ScAl3C3 (scandium aluminum carbide) (space group P63/mmc) was studied in PET-MAD-S 1.6 (machine-learned potential), where its ΔEf equals -0.53 eV per atom.
L12 Pt3Ti was studied in MACE-MPA-0 (machine-learned potential), where its ΔEf equals -0.86 eV per atom.